Calculated properties

## gaseous SiMe3(OPh), name: trimethyl(phenoxy)silane
binary-encounter-Bethe (BEB) theory on Hartree-Fock orbitals with an ωB97M-V threshold results
remark: this method missed its lab check
total electron-impact ionization cross section at the peak: 24.9 Å²

## gaseous B(vinyl)2, name: divinylboron
binary-encounter-Bethe (BEB) theory on Hartree-Fock orbitals with an ωB97M-V threshold results
remark: this method missed its lab check
total electron-impact ionization cross section at the peak: 11.8 Å²

## gaseous NbOBr2, name: dibromooxoniobium
binary-encounter-Bethe (BEB) theory on G0W0 levels//ωB97X-D3(BJ) results
remark: not checked against measurements
total electron-impact ionization cross section at the peak: 14.2 Å²
electron impact energy at maximum σ_ion: 68 eV

## gaseous BuPO3H2, name: butylphosphonic acid
binary-encounter-Bethe (BEB) theory on Hartree-Fock orbitals with an ωB97M-V threshold results
remark: this method missed its lab check
total electron-impact ionization cross section at the peak: 17.1 Å²

## gaseous IrCp(CO)(SMe2), name: carbonyl(cyclopentadienyl)(dimethyl sulfide)iridium
binary-encounter-Bethe (BEB) theory on G0W0 levels//ωB97X-D3(BJ) results
remark: not checked against measurements
total electron-impact ionization cross section at the peak: 34.4 Å²
electron impact energy at maximum σ_ion: 70 eV

## gaseous SbMe2(tBu), name: (tert-butyl)dimethylantimony
binary-encounter-Bethe (BEB) theory on G0W0 levels//ωB97X-D3(BJ) results
remark: this method missed its lab check
total electron-impact ionization cross section at the peak: 23.7 Å²

## gaseous BMe2(NEt2), name: (diethylamino)dimethylborane
binary-encounter-Bethe (BEB) theory on Hartree-Fock orbitals with an ωB97M-V threshold results
remark: this method missed its lab check
total electron-impact ionization cross section at the peak: 20.4 Å²

## gaseous Sn(O2CH), name: (formato)tin
binary-encounter-Bethe (BEB) theory on Hartree-Fock orbitals with an ωB97M-V threshold results
remark: this method missed its lab check
total electron-impact ionization cross section at the peak: 8.40 Å²

## gaseous TiPh(OMe)3, name: trimethoxo(phenyl)titanium
binary-encounter-Bethe (BEB) theory on G0W0 levels//ωB97X-D3(BJ) results
remark: not checked against measurements
total electron-impact ionization cross section at the peak: 33.4 Å²
electron impact energy at maximum σ_ion: 76 eV

## gaseous SbH2(OtBu), name: (tert-butoxo)dihydridoantimony
binary-encounter-Bethe (BEB) theory on Hartree-Fock orbitals with an ωB97M-V threshold results
remark: this method missed its lab check
total electron-impact ionization cross section at the peak: 16.8 Å²

## gaseous MgCp, name: (cyclopentadienyl)magnesium
binary-encounter-Bethe (BEB) theory on G0W0 levels//ωB97X-D3(BJ) results
remark: this method missed its lab check
total electron-impact ionization cross section at the peak: 15.4 Å²

## gaseous SbCl2(NEtMe), name: dichloro(ethylmethylamido)antimony
binary-encounter-Bethe (BEB) theory on Hartree-Fock orbitals with an ωB97M-V threshold results
remark: this method missed its lab check
total electron-impact ionization cross section at the peak: 20.2 Å²

## gaseous ReO3Cl, name: chlorotrioxorhenium
binary-encounter-Bethe (BEB) theory on G0W0 levels//ωB97X-D3(BJ) results
remark: not checked against measurements
total electron-impact ionization cross section at the peak: 11.5 Å²
electron impact energy at maximum σ_ion: 90 eV

## gaseous MnH(CO)2, name: dicarbonylhydridomanganese
binary-encounter-Bethe (BEB) theory on G0W0 levels//ωB97X-D3(BJ) results
remark: not checked against measurements; a ground state's spin is unsure
total electron-impact ionization cross section at the peak: 10.6 Å²
electron impact energy at maximum σ_ion: 90 eV

## gaseous InHFCl, name: chlorofluorohydridoindium
binary-encounter-Bethe (BEB) theory on Hartree-Fock orbitals with an ωB97M-V threshold results
remark: this method missed its lab check
total electron-impact ionization cross section at the peak: 7.87 Å²

## gaseous SbH2(iPr), name: dihydrido(isopropyl)antimony
binary-encounter-Bethe (BEB) theory on G0W0 levels//ωB97X-D3(BJ) results
remark: this method missed its lab check
total electron-impact ionization cross section at the peak: 14.8 Å²

## gaseous O2, name: oxygen
binary-encounter-Bethe (BEB) theory on G0W0 levels//ωB97X-D3(BJ) results
remark: this method missed its lab check
total electron-impact ionization cross section at the peak: 2.86 Å²

## gaseous AlH(tBu), name: (tert-butyl)hydridoaluminium
binary-encounter-Bethe (BEB) theory on G0W0 levels//ωB97X-D3(BJ) results
remark: this method missed its lab check
total electron-impact ionization cross section at the peak: 16.2 Å²

## gaseous VBr2, name: vanadium dibromide
binary-encounter-Bethe (BEB) theory on Hartree-Fock orbitals with an ωB97M-V threshold results
remark: not checked against measurements
total electron-impact ionization cross section at the peak: 11.3 Å²
electron impact energy at maximum σ_ion: 64 eV

## gaseous TeCl(NH2), name: amidochlorotellurium
binary-encounter-Bethe (BEB) theory on Hartree-Fock orbitals with an ωB97M-V threshold results
remark: this method missed its lab check
total electron-impact ionization cross section at the peak: 10.6 Å²

## gaseous InMe2(hfac), name: (hexafluoroacetylacetonato)dimethylindium
binary-encounter-Bethe (BEB) theory on G0W0 levels//ωB97X-D3(BJ) results
remark: this method missed its lab check
total electron-impact ionization cross section at the peak: 28.4 Å²

## gaseous Cu(N2), name: (dinitrogen)copper
binary-encounter-Bethe (BEB) theory on G0W0 levels//ωB97X-D3(BJ) results
remark: not checked against measurements
total electron-impact ionization cross section at the peak: 7.64 Å²
electron impact energy at maximum σ_ion: 91 eV

## gaseous Mo(allyl)2, name: bis(allyl)molybdenum
binary-encounter-Bethe (BEB) theory on G0W0 levels//ωB97X-D3(BJ) results
remark: not checked against measurements; a ground state's spin is unsure
total electron-impact ionization cross section at the peak: 24.7 Å²
electron impact energy at maximum σ_ion: 66 eV

## gaseous MoO2Cl(OiPr), name: chloro(isopropoxo)dioxomolybdenum
binary-encounter-Bethe (BEB) theory on G0W0 levels//ωB97X-D3(BJ) results
remark: not checked against measurements
total electron-impact ionization cross section at the peak: 20.3 Å²
electron impact energy at maximum σ_ion: 83 eV

## gaseous RuF2, name: ruthenium difluoride
binary-encounter-Bethe (BEB) theory on G0W0 levels//ωB97X-D3(BJ) results
remark: not checked against measurements
total electron-impact ionization cross section at the peak: 7.77 Å²
electron impact energy at maximum σ_ion: 100 eV

## gaseous SeOBr, name: bromooxoselenium
binary-encounter-Bethe (BEB) theory on G0W0 levels//ωB97X-D3(BJ) results
remark: this method missed its lab check
total electron-impact ionization cross section at the peak: 9.42 Å²

## gaseous B(CF3)Cl2, name: dichloro(trifluoromethyl)borane
binary-encounter-Bethe (BEB) theory on G0W0 levels//ωB97X-D3(BJ) results
remark: this method missed its lab check
total electron-impact ionization cross section at the peak: 12.4 Å²

## gaseous GeH2(NH2)2, name: diaminogermane
binary-encounter-Bethe (BEB) theory on G0W0 levels//ωB97X-D3(BJ) results
remark: this method missed its lab check
total electron-impact ionization cross section at the peak: 9.91 Å²

## gaseous RhCp(CO)(NMe3), name: carbonyl(cyclopentadienyl)(trimethylamine)rhodium
binary-encounter-Bethe (BEB) theory on G0W0 levels//ωB97X-D3(BJ) results
remark: not checked against measurements
total electron-impact ionization cross section at the peak: 35.5 Å²
electron impact energy at maximum σ_ion: 74 eV

## gaseous SiCp, name: (cyclopentadienyl)silicon
binary-encounter-Bethe (BEB) theory on Hartree-Fock orbitals with an ωB97M-V threshold results
remark: this method missed its lab check
total electron-impact ionization cross section at the peak: 15.1 Å²

## gaseous InH2(NiPr2), name: (diisopropylamido)dihydridoindium
binary-encounter-Bethe (BEB) theory on Hartree-Fock orbitals with an ωB97M-V threshold results
remark: this method missed its lab check
total electron-impact ionization cross section at the peak: 23.0 Å²

## gaseous BCl3(PH3), name: trichloro(phosphine)boron
binary-encounter-Bethe (BEB) theory on G0W0 levels//ωB97X-D3(BJ) results
remark: this method missed its lab check
total electron-impact ionization cross section at the peak: 17.3 Å²